AgScS₂ in P3̄m1 by HSE06 + spin-orbit coupling → relaxation-time-normalized electrical conductivity of the undoped crystal at 900 K 8.2e-05 ×10¹⁸ per Ω m s
La₂ScInO₆ in P2₁/c, at 300 K by r²SCAN → cubic anharmonic force as a percentage of the harmonic force at classical thermal displacements 15, percent 4-phonon contribution to τ⁻¹ of heat-carrying phonons 7, percentage of lattice thermal conductivity from wave-like tunnelling 10
BaAg₂GeSeS₃ in P1 by r²SCAN + spin-orbit coupling (remark: The undoped crystal's own electrons and holes change the coefficient by 10 μV/K or more up to 10¹⁸ per cm³ at 900 K, and the second set's often at heavier doping and lower temperature too. Those values hang on the gap, and on giving electrons and holes the same relaxation time. r2SCAN usually makes a gap too narrow. HSE06 gives these bands a gap of 1.46 eV) → relaxation-time-normalized electrical conductivity of the undoped crystal at 600 K 0.00050 ×10¹⁸ per Ω m s, relaxation-time-normalized electrical conductivity of the undoped crystal at 900 K 0.017 ×10¹⁸ per Ω m s
MoO(PO₄) in Cc by r²SCAN+U → F_vib(50 K) 91 meV per atom, F_vib(100 K) 90 meV per atom, F_vib(200 K) 83 meV per atom, F_vib(298 K) 70 meV per atom, F_vib(600 K) -3 meV per atom, F_vib(1000 K) -150 meV per atom
anatase-type tantalum oxynitride, at 600 K by r²SCAN → median velocity of phonons carrying heat along the best-conducting direction 2.6 km/s, median phonon scattering time for heat-carrying modes in the direction of best heat conduction 3.6 ps
CaNiP₂O₇ in P1̄ by r²SCAN+U (remark: without LO-TO splitting) → highest-frequency Γ mode without LO–TO splitting 1193 cm-1
Ag₂GeP₂ in I4̄2d, conduction-band electrons by HSE06 + spin-orbit coupling → thermoelectric power (TEP) at 900 K with doping of 1e+18 per cubic centimetre -41 μV/K, thermoelectric power (TEP) at 900 K with doping of 1e+19 per cubic centimetre -167 μV/K, thermoelectric power (TEP) at 900 K with doping of 1e+20 per cubic centimetre -99 μV/K
BaAl2Sb2O7 in R32 by r²SCAN → highest thickness-shear piezoelectric coupling K² 2.4 %, highest transverse thin-film piezoelectric coefficient e_31,f 0.38 C m⁻², energy-harvesting figure of merit FOM_max 1.8 GPa